Within r2SCAN, Be on Hf's site in monoclinic HfO2 (P21/c) (charge 0) (remark: metastable, as the same atoms form a lower defect) is found to have a q_Bader(O) for one atom 1.7 Å from the defect center of -1.43 e, an avg. Bader charge (2 O sites, 1.8 Å from defect center) of -1.47 e, a q_Bader(O) for one atom 2.3 Å from the defect center of -0.69 e, a q_Bader(O) for one atom 2.4 Å from the defect center of -0.74 e, an avg. Bader charge (2 O sites, 2.7 Å from defect center) of -1.30 e and a q_Bader(Hf) for one atom 3.1 Å from the defect center of 2.64 e. Within r2SCAN, the Zn_Al-La_Al associate in sapphire (aluminium oxide) (charge -1, atom: O with 2 Al at 1.78 to 1.88 Å, 1 Zn at 2.07 Å and 1 La at 2.12 Å, 2.1 Å from the defect) is found to have a ground-state Bader charge of O of -1.51 e and a Bader charge difference Δq of O (defective minus pristine crystal) of 0.17 e.